Simulation summary

Formula & Space group & Case & Theory & Theoretical energy gap [eV] & expt. \\
\hline
Hf4N3 & I4/mmm & +1% biaxial strain in the (001) plane, other dimensions held & DFT (r2SCAN) & 0.0 & - \\
Li$_{3}$PS$_{4}$ (lithium thiophosphate) & I$\bar{4}$2m & - & GW (G₀W₀@PBEsol) & 4.6 & - \\
w-boron nitride & - & - & PBE0@PBE & 7.2 & BN (h-BN, P63/mmc): band gap 6.1 eV \\
NaZnHCl2 & Pmmm & at 15 GPa & DFT (PBE) & 2.1 & - \\
TiSiC$_{2}$ & P6$_{3}$mc & -1.5% biaxial strain in the (0001) plane & mBJ & 1.3 & - \\
alpha-sodium hydroxide & - & -0.5% uniaxial strain along [100] & WC & 2.8 & - \\
ScSbO4 & I-4 & - & PBEsol0 & 6.2 & - \\
GaP & Pa-3 & on the lattice of GaAs & DFT (PBEsol) & 0.0 & unstrained GaP (phase not stated): band gap 2.24 eV (indirect, fundamental absorption edge) \\